At the DFT-r2SCAN level, monoclinic Ba8InGa2 intermetallic (C2/m) shows a states at the Fermi level per eV per atom of its element (Ba 5d) of 0.44, a states at the Fermi level per eV per atom of its element (In 5s) of 0.023, a states at the Fermi level per eV per atom of its element (In 5p) of 0.50, a states at the Fermi level per eV per atom of its element (Ga 4s) of 0.019 and a states at the Fermi level per eV per atom of its element (Ga 4p) of 0.46. At the DFT-r2SCAN level, trigonal bismuth zirconium iridium oxide (BiZrIrO6) (P-31c) shows a states at the Fermi level per eV per atom of its element (Bi 6s) of 0.013, a states at the Fermi level per eV per atom of its element (Bi 6p) of 0.077, a states at the Fermi level per eV per atom of its element (Zr 4d) of 0.054, a states at the Fermi level per eV per atom of its element (Ir 5d) of 1.26 and a states at the Fermi level per eV per atom of its element (O 2p) of 0.16. According to DFT-r2SCAN, tetragonal La2Pt3AgAl4 intermetallic (P-4m2) has a states at the Fermi level per eV per atom of its element (La 5d) of 1.05, a states at the Fermi level per eV per atom of its element (La 4f) of 0.099, a states at the Fermi level per eV per atom of its element (Pt 5d) of 0.29, a states at the Fermi level per eV per atom of its element (Ag 4d) of 0.088 and a states at the Fermi level per eV per atom of its element (Al 3p) of 0.68. According to DFT-r2SCAN, NpPt6B2 (P6/mmm) has a states at the Fermi level per eV per atom of its element (Np 6d) of 0.23, a states at the Fermi level per eV per atom of its element (Np 5f) of 0.58, a states at the Fermi level per eV per atom of its element (Pt 5d) of 0.23 and a states at the Fermi level per eV per atom of its element (B 2p) of 0.15. At the DFT-r2SCAN level, orthorhombic AcMg2Ag intermetallic (Cmcm) shows a states at the Fermi level per eV per atom of its element (Ac 6d) of 1.23, a states at the Fermi level per eV per atom of its element (Ac 5f) of 0.16 and a states at the Fermi level per eV per atom of its element (Ag 4d) of 0.029. At the DFT-r2SCAN level, Zr6GeP2 (P-62m) shows a states at the Fermi level per eV per atom of its element (Zr 4d) of 0.34, a states at the Fermi level per eV per atom of its element (Ge 4s) of 0.006, a states at the Fermi level per eV per atom of its element (Ge 4p) of 0.042 and a states at the Fermi level per eV per atom of its element (P 3p) of 0.042. According to DFT-r2SCAN, monoclinic zirconium niobium carbide (ZrNb5C4) (C2/m) has a states at the Fermi level per eV per atom of its element (Zr 4d) of 0.23, a states at the Fermi level per eV per atom of its element (Nb 4d) of 0.64 and a states at the Fermi level per eV per atom of its element (C 2p) of 0.089. According to r2SCAN+rVV10, monoclinic AgSbTe (C2/m) has a states at the Fermi level per eV per atom of its element (Ag 4d) of 0.067, a states at the Fermi level per eV per atom of its element (Sb 5s) of 0.048, a states at the Fermi level per eV per atom of its element (Sb 5p) of 0.45, a states at the Fermi level per eV per atom of its element (Te 5s) of 0.016 and a states at the Fermi level per eV per atom of its element (Te 5p) of 0.35. At the DFT-r2SCAN level, orthorhombic Ca4Au3Sn intermetallic (Pmm2) shows a states at the Fermi level per eV per atom of its element (Ca 3d) of 0.37, a states at the Fermi level per eV per atom of its element (Au 5d) of 0.033, a states at the Fermi level per eV per atom of its element (Sn 5s) of 0.018 and a states at the Fermi level per eV per atom of its element (Sn 5p) of 0.64. According to DFT-r2SCAN, orthorhombic Sr4PtCu3 intermetallic (Pmm2) has a states at the Fermi level per eV per atom of its element (Sr 4d) of 0.47, a states at the Fermi level per eV per atom of its element (Pt 5d) of 0.12 and a states at the Fermi level per eV per atom of its element (Cu 3d) of 0.056. At the DFT-r2SCAN level, orthorhombic Zr5Zn3 intermetallic (Cmmm) shows a states at the Fermi level per eV per atom of its element (Zr 4d) of 0.98 and a states at the Fermi level per eV per atom of its element (Zn 3d) of 0.014. At the DFT-r2SCAN level, trigonal ScHf2Ru3 intermetallic (P-3m1) shows a states at the Fermi level per eV per atom of its element (Sc 3d) of 0.16, a states at the Fermi level per eV per atom of its element (Hf 5d) of 0.20 and a states at the Fermi level per eV per atom of its element (Ru 4d) of 0.17.